6H-SiC, +0.8% uniaxial strain along [0001] | GGA-PBEsol | mean lateral strain ε_lat -0.073 %